Computed values

Task: estimate the PBEsol on HSE06 geometries result for a Pd_{Hf} center in monoclinic hafnium dioxide (P21/c) (charge +2, spin 1, about C1 symmetry, nucleus: Pd with 6 O at 1.94 to 2.10 Å, part of the defect, 2.0 Å from the atom with the most spin).
Answer: net spin on the atom (in its Voronoi cell) 0.151 electrons